Computed values

C12H16Cl4N2O6Pt (space group P-1, No. 2), pressurized to 8 GPa; r2SCAN+D3(BJ); lowest zone-centre optic mode frequency (negative when imaginary): 65.80 cm^-1
V2W2Mo3 (space group C2/m, No. 12); PET-OMAD-S (machine-learned potential); lowest zone-centre optic mode frequency (negative when imaginary): 148.5 cm^-1
1T-PtSe2, +0.75% (0001) biaxial strain; rev-vdW-DF2; lowest zone-centre optic mode frequency (negative when imaginary): 156.5 cm^-1
Al2Mo5 (space group R-3m, No. 166); EAM (force field); lowest zone-centre optic mode frequency (negative when imaginary): 147.5 cm^-1